Computed values

corundum (Al2O3), magnesium-carbon pair (Mg(Al)–C(O)), charge state 0, C1 symmetry by PBEsol at r2SCAN's lattice -> bond length C-O (at the defect) 1.578 Å
adsorbate-free Si(001)-(2x1), band of the Ge-Si stretch of SiH bonded to two Cl and Ge (one mode per cell) at the reacting site after the step SiH2Cl2(g) → SiHCl2* + H* (at the two atoms of one dimer (bare Ge and bare Ge)), simulation cell of 2.4 nm² by r2SCAN+rVV10 (remark: the product may have lower forms) -> harmonic wavenumber 354 cm-1, harmonic wavenumber with D in place of H 341 cm-1
the reaction H2* → 2 H* on Al-terminated Al3Ti(110) precovered with 21.4 H per nm², 1.4 nm² cell by harmonic transition-state theory on optB88-vdW//rev-vdW-DF2 (remark: the same calculation in rev-vdW-DF2 missed its lab check on clean surfaces' barriers; the barrier may be too high, as the path starts above the reactants' lowest state; the layer rearranges into a higher form than its reference, and a lower one may exist; DFT didn't follow the whole path) -> log10 of the forward rate constant in s⁻¹ (200 °C) -6.1, log10 of the forward rate constant in s⁻¹ (300 °C) -3.3, log10 of the forward rate constant in s⁻¹ (400 °C) -1.3, log10 of the reaction probability per collision from the gas (300 °C, if the layer doesn't block it) -15.5
interface-adjacent H interstitial in the HfO2/GaN(0001) heterostructure, site in GaN, distance to interface 1 = 2.5 Å, GaN(0001) of Ga polarity next to HfO2, q = +1: bound to 1 N, q = -1: bound to 3 Ga by TASK (remark: one site in one model; a metastable level in HSE06; the same calculation in HSE06 missed its lab check) -> transition level above valence band of GaN (0/-1) 1.35 eV
InGaZnO4 (P2/m), Sn on Ga's site next to a vacancy of Zn, with its cations ordered, net spin 1 μB at charge +2 and 0 μB at charge +1 by r²SCAN (remark: one charge is never the lowest (negative U)) -> mass-weighted displacement ΔQ between the charge states (+2/+1) 3.40 amu^½ Å, largest displacement of an atom between the charge states (+2/+1) 0.30 Å
a shorted capacitor of polar (Pca21) Hf0.5Zr0.5O2 (001) between Ti-ended TiN(111) electrodes, 8 cation planes thick, ordered alloy, rock-salt TiN strained to fit the film, abrupt single-domain model, polarization counted from cubic fluorite, with 1/2 H added for each outermost cation at its top interface, polarized away from the top interface by r2SCAN+rVV10 (remark: not checked against measurements; the film became distorted at an interface) -> out-of-plane electric field in the film (negative if it opposes the polarization) -3.4 MV/cm
interstitial iridium impurity in amorphous hydrogenated silicon-rich nitride (SiN:H, 13% H), cell average, taking the minimum-energy configuration from each cell by PBEsol on r2SCAN geometries (remark: not checked against measurements; the glass is a bond-switching model; an electronic state is unsure) -> transition level above valence band (+1/0) 0.74 eV, transition level above valence band (0/-1) 0.85 eV
indium gallium oxide (amorphous, 1 In per 1 Ga), O atom (neighbours Ga at 1.88 Å (which has 4 O), In at 2.09 Å (6 O), In at 2.21 Å (4 O); 2.35 Å from the defect) at an O vacancy with one H 2.1 Å away (charge -1; as H on metal; the missing O was bonded to 1 In and 2 Ga; the metals nearest to the vacant site are Ga at 1.4 Å, In at 1.7 Å, Ga at 2.5 Å, Ga at 3.4 Å and Ga at 3.4 Å) by HSE06 on r2SCAN geometries (remark: such values missed their lab check; a learned potential made the glass; the structure isn't a minimum in HSE06; metals trap two of the electrons, and in HSE06 such forms are almost never as stable as charge +1) -> quadrupole coupling C_Q of ¹⁷O 3.24 MHz, field-gradient asymmetry η 0.02
Pt(111) (clean surface), surface Pt atom (bonded to H and 9 Pt; 0.1 Å above the adsorbate-free surface's top heavy atom) beside the adsorbed product of the step OH* → O* + H* (earlier: OH is adsorbed alone), coverage = 0.94/nm2 by r2SCAN on r2SCAN+rVV10 geometries (remark: the program warned about the relaxation's electronic state; the product may have lower forms) -> Bader charge of Pt (ground state) -0.06 e, Bader charge of Pt (with the core hole, counting its charge) -0.04 e
amorphous indium gallium zinc oxide with an atomic ratio of In:Ga:Zn = 5:1:6, Zn atom (bonded to 4 O; 3.86 Å from the defect) at an O vacancy (charge +2; the missing O was bonded to 2 In and 2 Zn; nearest metals Zn at 2.2 Å, In at 2.2 Å, Zn at 2.6 Å, In at 2.6 Å and Ga at 3.3 Å) by HSE06 on r2SCAN geometries (remark: such values missed their lab check; a learned potential made the glass) -> quadrupole coupling C_Q of ⁶⁷Zn 15.6 MHz
amorphous indium gallium zinc oxide with an atomic ratio of In:Ga:Zn = 1:4:1, Zn atom (bonded to 4 O; 2.31 Å from the defect) at interstitial H (charge +1; as a hydroxyl; nearest metals Ga at 2.3 Å, Zn at 2.3 Å, Ga at 2.4 Å, Ga at 2.5 Å and In at 2.8 Å) by HSE06 on r2SCAN geometries (remark: such values missed their lab check; a learned potential made the glass) -> quadrupole coupling C_Q of ⁶⁷Zn 29.7 MHz
SiH2I adsorption on NiSi(111) terminated by both Ni and Si, bearing 1.9 preadsorbed ethylcyclopentadienyl ligands per nm², A = 1.54 nm² by r2SCAN+rVV10//rev-vdW-DF2 (remark: the same calculation in rev-vdW-DF2 missed its lab check on clean surfaces; the clean surface's cell may differ in width) -> change in adsorption energy from the clean surface (positive if weaker) -0.04 eV
3C-SiC, substitutional copper impurity at the carbon site (Cu(C)), q = +2, spin S = 1/2 by GGA-PBEsol (remark: rough, as its electronic state depends on the k-points; sensitive to a small gap between the defect's levels) -> on-site force constant of Cu (softest direction) 9.1 eV/Å², on-site force constant of Cu (intermediate direction) 10.6 eV/Å², on-site force constant of Cu (stiffest direction) 15.9 eV/Å²
freestanding GaN thin film with (100) surfaces and 8 cation layers derived from the Fm-3m rocksalt structure, 2×2 lateral supercell (A = 36 Å²), top and bottom surfaces each carrying 3 H2O by PBEsol on r2SCAN+rVV10 geometries (remark: not checked against measurements) -> energy of the crystal that it was cut from relative to the bulk wurtzite (P63mc) phase 873.2 meV per cation
fluorinated bixbyite In2O3(111) with 3.4 F/nm², reaction In(dmae)2* + F* → In vacancy + InF(dmae)2(g) (dmae = 2-dimethylaminoethoxide) at a top In atom (originally bonded to 3 O and 3 F), cell area 1.78 nm² by ωB97M-V//r2SCAN+rVV10 (remark: not checked against measurements; a state may be metastable; crowded by its periodic images) -> desorption energy of the etch product 6.42 eV
the reaction RuF5* → RuF4* + F* on Ru(0001) precovered with 7.9 CO per nm², 1.02 nm² cell by r2SCAN+rVV10//rev-vdW-DF2 (remark: the same calculation in rev-vdW-DF2 missed its lab check on clean surfaces' barriers) -> activation barrier from the adsorbed reactant 0.09 eV, energy of the transition state relative to the gas-phase reactant -3.87 eV, energy of the transition state less that on the clean surface, both relative to the gas 0.64 eV